Simulation summary

r²SCAN predicts that substitutional Cl at the O site in amorphous InGaZnO₄ quenched at 3 K/ps (at E_F = E_CBM, against ½Cl₂ and ½O₂) (remark: a learned potential made the glass; not checked against measurements; some of its traps are shallow in r2SCAN, and may ionise in a larger cell) has a σ of the defect formation energy E^f over all sampled sites for q = -1 of 0.64 eV.
HSE06 gives hydrogen interstitial (H_i) in amorphous In-Zn oxide with In:Zn = 2:1 (E_F − E_CBM = 0, Δμ = 0 with respect to ½H₂) (remark: a learned potential made the glass; not checked against measurements; some of its traps are shallow in r2SCAN, and may ionise in a larger cell) a σ of the defect formation energy E^f over all sampled sites for q = -1 of 0.56 eV and a standard deviation of the formation energy over sites in charge state -1 (only hydride configurations counted for charge -1) of 0.39 eV.